{"formula": "bare Rh(111) surface", "case": "tetrakis(dimethylamido)hafnium adsorbed on a full inhibitor layer of (dimethylamino)trimethylsilane (bound by SiMe3(NMe2) → SiC5H14N* + ½ H2; 2.0 per nm²), less one molecule per cell,, 0.99 nm² surface unit cell, gas-phase pressure of 10 Pa", "xc": "transition-state theory on rev-vdW-DF2//r2SCAN+rVV10", "remark": "not checked against measurements; its electronic state is in doubt; r2SCAN+rVV10's magnetism here may be an artefact; with estimated vibrations", "log10 of the equilibrium fractional coverage of the molecular (non-dissociated) precursor state at 250 °C, ignoring its reactions": -6.4}
{"formula": "bare W(110)", "case": "tetrakis(dimethylamido)hafnium adsorbed on a full inhibitor layer of (dimethylamino)dimethyl(octyl)silane (bound by SiMe2(nOct)(NMe2) → SiC11H26N* + CH3*; 1.3 per nm²), 1.48 nm² cell, gas at 10 Pa", "xc": "transition-state theory on r2SCAN+rVV10", "remark": "not checked against measurements; with estimated vibrations", "log10 of the equilibrium fractional coverage of the molecular (non-dissociated) precursor state at 250 °C, ignoring its reactions": -8.8}
{"formula": "a-HfO2 (6.7 OH/nm²)", "case": "H2O adsorbed on a full inhibitor layer of benzotriazole (bound by benzotriazole + OH* → C6H4N3* + H2O; 4.2 per nm²), 1.19 nm² surface unit cell, gas-phase pressure of 10 Pa", "xc": "transition-state theory on ωB97M-V//r2SCAN+rVV10", "remark": "r2SCAN+rVV10 missed its lab check on layers' densities and losses; one patch of a glass that a learned potential made", "log10 of the equilibrium fractional coverage of the molecular (non-dissociated) precursor state at 250 °C, ignoring its reactions": -2.5}
{"formula": "Si(100)-(2×1) surface with one NH2 and one H per dimer and all NH2 groups aligned on one side of the row", "case": "tricarbonyl(trimethylenemethane)ruthenium adsorbed on a full inhibitor layer of butanethiol (bound by BuSH + NH2* → C4H9S* + NH3; 3.4 per nm²), 1.18 nm² surface unit cell, gas-phase pressure of 10 Pa", "xc": "transition-state theory on r2SCAN+rVV10", "remark": "not checked against measurements; with estimated vibrations", "log10 of the equilibrium fractional coverage of the molecular (non-dissociated) precursor state at 250 °C, ignoring its reactions": -9.9}
{"formula": "wurtzite-type CoO(0001) surface with a bridging OH coverage of 5.7 nm⁻² (model of the native oxide of Co)", "case": "bis(cyclopentadienyl)dimethylhafnium adsorbed, 1.40 nm² surface unit cell, gas-phase pressure of 10 Pa", "xc": "transition-state theory on optB88-vdW//r2SCAN+rVV10", "remark": "not checked against measurements; this method nearly closes the oxide's gap", "log10 of the equilibrium fractional coverage of the molecular (non-dissociated) precursor state at 250 °C, ignoring its reactions": -6.1}
{"formula": "O-Ru(EtCp)*-modified a-SiO2 (4.1 OH per square nanometre), the chemisorbed product of O-H* + Ru(EtCp)(NC4H4) → O-Ru(EtCp)* + pyrrole", "case": "H2 adsorbed, 1.45 nm² surface unit cell, gas-phase pressure of 10 Pa", "xc": "transition-state theory on r2SCAN+rVV10", "remark": "not checked against measurements; one patch of a glass that a learned potential made; the precursor's own reaction is doubtful; the slab has a lower form", "log10 of the equilibrium fractional coverage of the molecular (non-dissociated) precursor state at 250 °C, ignoring its reactions": -6.5}
{"formula": "a-Al2O3 (7.2 OH/nm²)", "case": "MoO2Cl2 adsorbed on a full inhibitor layer of trimethoxy(phenyl)silane (bound by SiPh(OMe)3 + H* → SiC8H11O2* + CH4O; 1.8 per nm²), less one molecule per cell,, 1.11 nm² surface unit cell, gas-phase pressure of 10 Pa", "xc": "transition-state theory on optB88-vdW//r2SCAN+rVV10", "remark": "not checked against measurements; one patch of a glass that a learned potential made; the slab has a lower form; with estimated vibrations", "log10 of the equilibrium fractional coverage of the molecular (non-dissociated) precursor state at 400 °C, ignoring its reactions": -3.6}
{"formula": "disordered RuO2 layer on Ru(0001), with 3.8 OH per nm² (a model of ruthenium's native oxide)", "case": "bis(tert-butylimido)bis(dimethylamido)molybdenum adsorbed, 1.57 nm² cell, gas at 10 Pa", "xc": "transition-state theory on r2SCAN+rVV10", "remark": "not checked against measurements; includes a change of the surface's moments; one patch of a glass that a learned potential made", "log10 of the equilibrium fractional coverage of the molecular (non-dissociated) precursor state at 250 °C, ignoring its reactions": 0.0}
{"formula": "bare Ru(0001) surface", "case": "H2 adsorbed on a full inhibitor layer of methanethiol (bound by MeSH → CH3S* + ½ H2; 6.3 per nm²), 1.57 nm² surface unit cell, gas-phase pressure of 10 Pa", "xc": "transition-state theory on rev-vdW-DF2//r2SCAN+rVV10", "remark": "r2SCAN+rVV10 missed its lab check on layers' densities and losses", "log10 of the equilibrium fractional coverage of the molecular (non-dissociated) precursor state at 250 °C, ignoring its reactions": -9.1}
{"formula": "NiAl(110) (clean surface)", "case": "methoxo(methyl)bis(methylcyclopentadienyl)hafnium adsorbed, 0.92 nm² surface unit cell, gas-phase pressure of 10 Pa", "xc": "transition-state theory on r2SCAN+rVV10", "remark": "not checked against measurements", "log10 of the equilibrium fractional coverage of the molecular (non-dissociated) precursor state at 250 °C, ignoring its reactions": -5.4}
{"formula": "bare Co(0001)", "case": "bis(ethylcyclopentadienyl)ruthenium adsorbed on a full inhibitor layer of bis(dimethylamino)dimethylsilane (bound by SiMe2(NMe2)2 → SiC6H17N2* + ½ H2; 0.7 per nm²), 1.47 nm² cell, gas at 10 Pa", "xc": "transition-state theory on r2SCAN+rVV10", "remark": "not checked against measurements; with estimated vibrations", "log10 of the equilibrium fractional coverage of the molecular (non-dissociated) precursor state at 250 °C, ignoring its reactions": -4.9}
{"formula": "bare NiSi(010), in the setting Pnma, whose b is the shortest axis", "case": "MoCl5 adsorbed on a full inhibitor layer of butanethiol (bound by BuSH → C4H9S* + H*; 4.4 per nm²), 1.13 nm² cell, gas at 10 Pa", "xc": "transition-state theory on optB88-vdW//r2SCAN+rVV10", "remark": "not checked against measurements; each molecule is taken to wait as the bound ion; the adsorbed precursor is ionized, so this holds only at about one per cell; the slab has a lower form; with estimated vibrations", "log10 of the equilibrium fractional coverage of the molecular (non-dissociated) precursor state at 400 °C, ignoring its reactions": -1.8}
{"formula": "TiN(111) + 1 ML O (next-layer N sites) + 1/3 ML H (on O)", "case": "dimethylbis(methylcyclopentadienyl)hafnium adsorbed, 1.62 nm² surface unit cell, gas-phase pressure of 10 Pa", "xc": "transition-state theory on r2SCAN+rVV10", "remark": "not checked against measurements", "log10 of the equilibrium fractional coverage of the molecular (non-dissociated) precursor state at 250 °C, ignoring its reactions": -4.1}
{"formula": "hydroxylated (0001) surface of hexagonal La2O3 with 10.0 OH groups per nm²", "case": "tricarbonyl(2,3-dimethylbutadiene)ruthenium adsorbed, 1.20 nm² surface unit cell, gas-phase pressure of 10 Pa", "xc": "transition-state theory on rev-vdW-DF2//r2SCAN+rVV10", "remark": "not checked against measurements; the slab has a lower form; the surface has many forms, and lower ones may exist", "log10 of the equilibrium fractional coverage of the molecular (non-dissociated) precursor state at 250 °C, ignoring its reactions": -8.7}
{"formula": "amorphous Si3N4 with 4.3×10¹⁴ cm⁻² NH2 and 4.3×10¹⁴ cm⁻² NH", "case": "bis(ethylcyclopentadienyl)ruthenium adsorbed on a full inhibitor layer of octylphosphonic acid (bound by OctPO3H2 + NH2* → PC8H18O3* + NH3; 4.3 per nm²), less one molecule per cell,, 1.16 nm² surface unit cell, gas-phase pressure of 10 Pa", "xc": "transition-state theory on rev-vdW-DF2//r2SCAN+rVV10", "remark": "not checked against measurements; one patch of a glass that a learned potential made; the reference layer relaxed to a lower form; the slab has a lower form; with estimated vibrations", "log10 of the equilibrium fractional coverage of the molecular (non-dissociated) precursor state at 250 °C, ignoring its reactions": -9.9}
{"formula": "pristine cubic TaN(100), distorted", "case": "MoO2Cl2 adsorbed on a full inhibitor layer of aniline (bound by aniline → C6H6N* + ½ H2; 3.9 per nm²), less one molecule per cell,, 1.54 nm² surface unit cell, gas-phase pressure of 10 Pa", "xc": "transition-state theory on r2SCAN+rVV10", "remark": "not checked against measurements; its electronic state is in doubt; the ideal slab's distortion is peculiar to this cell; with estimated vibrations", "log10 of the equilibrium fractional coverage of the molecular (non-dissociated) precursor state at 400 °C, ignoring its reactions": 0.0}
{"formula": "clean tungsten-terminated WC(0001)", "case": "MoO2Cl2 adsorbed, 0.88 nm² surface unit cell, gas-phase pressure of 10 Pa", "xc": "transition-state theory on r2SCAN+rVV10", "remark": "not checked against measurements; a bond of the adsorbed molecule is much longer than in the gas; a lower, reacted state exists; a structure isn't fully relaxed", "log10 of the equilibrium fractional coverage of the molecular (non-dissociated) precursor state at 250 °C, ignoring its reactions": 0.0}
{"formula": "bare Cu(111) surface", "case": "tris(tert-butoxy)(hydroxy)silane adsorbed on a full inhibitor layer of butanethiol (bound by BuSH → C4H9S* + ½ H2; 6.1 per nm²), 1.48 nm² surface unit cell, gas-phase pressure of 10 Pa", "xc": "transition-state theory on optB88-vdW//r2SCAN+rVV10", "remark": "not checked against measurements; with estimated vibrations", "log10 of the equilibrium fractional coverage of the molecular (non-dissociated) precursor state at 250 °C, ignoring its reactions": -8.7}
{"formula": "bare Mo(110)", "case": "MoO2Cl2 adsorbed on a full inhibitor layer of octylphosphonic acid (bound by OctPO3H2 → PC8H18O3* + ½ H2; 5.9 per nm²), less one molecule per cell,, 1.54 nm² cell, gas at 10 Pa", "xc": "transition-state theory on r2SCAN+rVV10", "remark": "not checked against measurements; it binds more strongly between the inhibitors; the reference layer relaxed to a lower form; with estimated vibrations", "log10 of the equilibrium fractional coverage of the molecular (non-dissociated) precursor state at 400 °C, ignoring its reactions": -6.8}
{"formula": "hydroxylated rutile-type SnO2(110) with 4.7 μ1-OH and 4.7 μ2-OH per nm²", "case": "HfCl4 adsorbed, 1.29 nm² surface unit cell, gas-phase pressure of 10 Pa", "xc": "transition-state theory on r2SCAN+rVV10", "remark": "not checked against measurements; sensitive to the slab's thickness", "log10 of the equilibrium fractional coverage of the molecular (non-dissociated) precursor state at 250 °C, ignoring its reactions": 0.0}
{"formula": "hydroxylated monoclinic ZrO2(-111), with 4.5 bridging OH per nm², carrying the product of Ru(chd)(CO)3 → Ru(chd)(CO)2* + CO", "case": "H2 adsorbed, 1.33 nm² surface unit cell, gas-phase pressure of 10 Pa", "xc": "transition-state theory on optB88-vdW//r2SCAN+rVV10", "remark": "not checked against measurements", "log10 of the equilibrium fractional coverage of the molecular (non-dissociated) precursor state at 250 °C, ignoring its reactions": -7.6}
{"formula": "4H-SiC(0001), with one H on each top Si atom", "case": "tricarbonyl(2,3-dimethylbutadiene)ruthenium adsorbed, 0.98 nm² cell, gas at 10 Pa", "xc": "transition-state theory on ωB97M-V//r2SCAN+rVV10", "remark": "not checked against measurements; on the hexagonally stacked one of this polytype's two terraces", "log10 of the equilibrium fractional coverage of the molecular (non-dissociated) precursor state at 250 °C, ignoring its reactions": -9.2}
{"formula": "OH/H-terminated Si0.5Ge0.5(100) (Si-OH and Ge-H on every dimer, alternating from side to side along the row)", "case": "MoCl5 adsorbed on a full inhibitor layer of (dimethylamino)trimethylsilane (bound by SiMe3(NMe2) + H* → SiC3H9* + C2H7N; 3.3 per nm²), 1.22 nm² surface unit cell, gas-phase pressure of 10 Pa", "xc": "transition-state theory on optB88-vdW//r2SCAN+rVV10", "remark": "not checked against measurements; one random arrangement of the alloy; with estimated vibrations", "log10 of the equilibrium fractional coverage of the molecular (non-dissociated) precursor state at 400 °C, ignoring its reactions": -6.8}
{"formula": "AlN(0001), with NH2 on three in four of the top Al atoms and NH3 on the rest, carrying the product of Mo(cht)(CO)3 → Mo(cht)(CO)2* + CO", "case": "H2 adsorbed, 1.00 nm² surface unit cell, gas-phase pressure of 10 Pa", "xc": "transition-state theory on rev-vdW-DF2//r2SCAN+rVV10", "remark": "not checked against measurements; the polar slab has an unscreened field", "log10 of the equilibrium fractional coverage of the molecular (non-dissociated) precursor state at 250 °C, ignoring its reactions": -7.2}